## Ta3SiC [Cmcm]
r²SCAN results
modulus of rigidity (G): 134 GPa
Young's modulus: 341 GPa

## Ba5Y8Mn4O21 [I4/m]
r²SCAN+U results
modulus of rigidity (G): 61 GPa
Young's modulus: 156 GPa

## Mn2In2O7 [Fd-3m]
r²SCAN results
modulus of rigidity (G): 109 GPa
Young's modulus: 280 GPa

## Sr2TbMoO6 [C2/m]
r²SCAN+U results
modulus of rigidity (G): 61 GPa
Young's modulus: 162 GPa